Calculated properties

Crystal; Symmetry; System; Theory; Result
product complex of the vapor-phase ligand redistribution Ti(CH3)F3 + Al(CH3)3 → Ti(CH3)2F2 + Al(CH3)2F; -; in the singlet electronic state; ωB97X-D3(BJ); "Ti-F distance (bond that the reaction breaks) 2.04 Å; Ti-F Mayer bond order (bond that the reaction breaks) 0.38; Al-C distance (bond that the reaction breaks) 4.13 Å; Al-C Mayer bond order (bond that the reaction breaks) 0.00; Ti-C distance (bond that the reaction forms) 2.04 Å; Ti-C Mayer bond order (bond that the reaction forms) 1.19"
molybdenum; Im-3m, #229; defect pair of titanium and off-center fluorine, each replacing one molybdenum atom,, supercell with 108 lattice sites; DFT-r2SCAN; Ti-F distance (in the most stable configuration found) 2.07 Å